Sc2S3 in Fddd; GGA-PBEsol; lattice constant a 7.327 Å; lattice constant b 10.28 Å; lattice constant c 21.84 Å
Ba2ZrSnO6 in P4/mmm; GGA-PBE; lattice constant a 4.211 Å; lattice constant c 8.351 Å
ordered Ge1.5Si1.5N4 in R-3m; GGA-PBE; lattice constant a 5.704 Å; lattice constant c 13.96 Å; density 5.244 g/cm³; mean distance to the nearest neighbour 1.853 Å; mean distance from Ge to its 6 nearest neighbours 1.995 Å
In2Ga2SeSTe2, two-dimensional crystal; GGA-PBE; lattice constant a 4.063 Å; mean distance to the nearest neighbour 2.632 Å; height between the outermost atoms 5.235 Å; mean distance from Se to its 3 nearest neighbours 2.682 Å; mean distance from S to its 3 nearest neighbours 2.574 Å
ordered WSe1.75Te0.25 in Cm; PBE+D3(BJ); lattice constant a 26.54 Å; lattice constant b 3.308 Å; lattice constant c 5.723 Å
Ga3Al3N5P in P3m1, Mg substituting for Al (site 2 of 3), 1 in 9; r²SCAN; lattice constant a 3.244 Å; lattice constant c 16.22 Å; mean distance from the doped site to its 4 nearest neighbours 2.096 Å; change in volume per atom 0.706 %
TiSn3S6Se2 in Cm; GGA-PBEsol; lattice constant a 12.36 Å; lattice constant b 7.514 Å; lattice constant c 7.178 Å
MgZn5S6 in P3m1, I substituting for S (site 4 of 6), substituted fraction x = 1/18; GGA-PBE; lattice constant a 3.916 Å; lattice constant c 19.37 Å; mean distance from the doped site to its 4 nearest neighbours 2.862 Å; change in volume per atom 3.906 %
Fe, (110) film, about 10 Å thick; GGA-PBE; lattice constant a 2.829 Å; lattice constant b 4.000 Å; mean distance to the nearest neighbour 2.450 Å
SnGeSeTe in Pm; r2SCAN+rVV10; lattice constant a 4.726 Å; lattice constant b 4.105 Å; lattice constant c 11.49 Å; density 5.929 g/cm³; mean distance to the nearest neighbour 2.673 Å; β of the conventional cell 91.00 °
ZrMoS4 in P-6m2, Cl substituting for S (next to 3 Zr), 1 in 16; PBE+D3(BJ); lattice constant a 3.328 Å; lattice constant c 12.10 Å; mean distance from the doped site to its 3 nearest neighbours 2.617 Å; change in volume per atom 0.130 %
ordered CdSe0.5Te0.5 in P-4m2; GGA-PBEsol; lattice constant a 4.456 Å; lattice constant c 6.273 Å
magnesium germanium nitride in R-3m, S substituting for N, substituted fraction x = 1/14; GGA-PBEsol; lattice constant a 3.028 Å; lattice constant c 15.24 Å; mean distance from the doped site to its 6 nearest neighbours 2.345 Å; change in volume per atom 6.545 %
Ga3AlAs4 in P3m1, Si substituting for Al, 1 in 4; GGA-PBE; lattice constant a 4.080 Å; lattice constant c 13.28 Å; mean distance from the doped site to its 4 nearest neighbours 2.453 Å; change in volume per atom 0.238 %
TaNbCN in Pm, Zr substituting for Nb (site 3 of 3), substituted fraction x = 1/6; GGA-PBEsol; lattice constant a 4.424 Å; lattice constant b 4.438 Å; lattice constant c 6.987 Å; mean distance from the doped site to its 6 nearest neighbours 2.242 Å; change in volume per atom 0.939 %
SnSi5C6 in P3m1, Bi substituting for Si (site 2 of 5), substituted fraction x = 1/20; GGA-PBEsol; lattice constant a 3.191 Å; lattice constant c 15.68 Å; mean distance from the doped site to its 4 nearest neighbours 2.183 Å; change in volume per atom 2.698 %
ordered In0.5Al0.5N in P3m1; r²SCAN; lattice constant a 3.308 Å; lattice constant c 5.455 Å; density 5.455 g/cm³; mean distance to the nearest neighbour 1.951 Å; mean distance from In to its 4 nearest neighbours 2.118 Å
gallium monoselenide, two-dimensional crystal; GGA-PBEsol; lattice constant a 3.765 Å; height between the outermost atoms 4.789 Å
defect chalcopyrite ZnGa2S4 in I-4; r²SCAN; lattice constant a 5.312 Å; lattice constant c 10.39 Å; vs measured: a = 5.274, c = 10.44 Å (defect chalcopyrite, 298 K, structure uncertain)
InAl2P2As in P3m1, Cd substituting for In, doped with 25% cadmium; r²SCAN; lattice constant a 3.974 Å; lattice constant c 9.992 Å; mean distance from the doped site to its 4 nearest neighbours 2.567 Å; change in volume per atom -0.641 %
WMo2S3Se3 in Cm; PBE+D3(BJ); lattice constant a 12.55 Å; lattice constant b 3.216 Å; lattice constant c 9.705 Å; density 7.052 g/cm³; mean distance to the nearest neighbour 2.441 Å; β of the conventional cell 121.6 °
WMoGeSi3 in P4mm, In substituting for Ge, 1 in 4; GGA-PBEsol; lattice constant a 3.234 Å; lattice constant c 8.033 Å; mean distance from the doped site to its 10 nearest neighbours 2.731 Å; change in volume per atom 2.032 %
RuIr in P-6m2; GGA-PBEsol; lattice constant a 2.709 Å; lattice constant c 4.310 Å
cristobalite-type boron arsenate in I-4; r²SCAN; lattice constant a 4.495 Å; lattice constant c 6.824 Å; vs measured: a = 4.467, c = 6.79 Å (tetragonal)